Relaxed structures from a DFT study of the aqueous cleavage of the Hf-O bond of Hf(OH)3-OAl(OH)2(H2O) (a cluster model of doped or mixed HfO2) by F⁻; 3 further explicit waters

They can include metastable forms and fragments. Learned potentials proposed many of the starting structures.

An intermediate (1 Al, 1 F, 13 H, 1 Hf and 10 O atoms, charge -1, singlet), relaxed in B3LYP-D4 in a continuum of water:
26
pbc="F F F"
O 1.704 -2.05 1.188
Al 1.424 -1.158 -0.322
O 2.899 -1.29 -1.281
O 0.014 -1.812 -1.221
O 0.946 0.463 0.082
Hf -0.585 1.706 0.139
O -1.854 -0.197 -0.363
O -0.966 0.955 2.265
O 0.303 3.391 0.847
F -2.475 2.438 0.452
O -0.584 2.147 -1.867
O -0.173 -0.09 -3.44
O 0.039 -1.321 3.105
H 1.923 -2.99 1.137
H 2.866 -0.924 -2.175
H -0.076 -2.766 -1.348
H -2.57 -0.069 -1.004
H -1.257 -0.917 -0.735
H -1.871 1.009 2.609
H 1.263 3.477 0.914
H -1.209 2.788 -2.234
H 0.559 -1.194 3.913
H -0.328 0.739 -2.924
H -0.11 -0.78 -2.744
H -0.578 0.084 2.594
H 0.694 -1.638 2.412

An intermediate (1 Al, 1 F, 13 H, 1 Hf and 10 O atoms, charge -1, singlet), relaxed in B3LYP-D4 in a continuum of water:
26
pbc="F F F"
O -0.01 -2.245 0.207
Al 1.323 -1.051 0.314
O 2.144 -1.198 1.876
O 2.381 -1.262 -1.1
O 0.655 0.546 0.202
Hf -1.073 1.49 0.102
O -2.041 -0.629 0.009
O -1.412 1.425 2.123
O -0.42 3.408 -0.08
F -2.984 2.001 -0.436
O -0.937 1.165 -2.161
O 0.181 -0.261 3.661
O 0.999 -0.313 -3.183
H -0.101 -2.868 0.941
H 2.495 -2.063 2.128
H 2.747 -2.142 -1.262
H -2.575 -0.836 -0.773
H -1.328 -1.347 0.074
H -2.267 1.641 2.519
H 0.504 3.647 0.073
H -1.737 1.006 -2.683
H 1.564 -0.68 -2.442
H -0.38 0.331 3.104
H 0.881 -0.598 3.055
H -0.205 0.597 -2.553
H 1.595 0.234 -3.716
